Simulation summary

Crystal, Space group, Theory, Refractive index n, Optical birefringence
Ba₂AlF₇, "P4₂/m, tetragonal", "r²SCAN, of the electrons alone", 1.447, 0.031